Calculated properties

HSE06 hybrid DFT run on scheelite-type silver pertechnetate finished: total magnetic moment per atom = 0.00 Bohr magnetons per atom
r2SCAN+rVV10 run on tetragonal ordered Mg₀.₅Cd₀.₅Se in No. 122 finished: calculated E_g = 2.09 eV
r2SCANh run on rhombohedral Ba₃SeO₆ in No. 148 finished: electronic dielectric constant = 3.78, frequency of the lowest-lying optic mode at the zone centre = 57 cm-1, highest Γ-point phonon frequency including LO–TO splitting = 721 cm-1
AMSET without the carriers' screening of phonons (r2SCAN's bands fitted to HSE06's, with spin-orbit coupling) run on monoclinic ZnBeGe₂N₄ in No. 7, temperature: 900, bands: hse06, carriers: electrons, doping: 19 finished: AMSET thermopower at n = 10¹⁹ cm⁻³ and T = 900 K = -254 μV K⁻¹, peak n-type thermoelectric power factor S²σ at 900 K from AMSET = 4.6 μW/(cm K²), (S²σ)_max along the best-performing axis (n-type, T = 900 K, AMSET) = 4.9 μW/(cm K²), ratio of the maximum n-type power factor along the best axis to the worst-axis power factor at the same carrier concentration (AMSET, 900 K) = 1.1, peak dimensionless figure of merit for electron carriers at 900 K with an assumed phonon thermal conductivity κ_ph = 0.32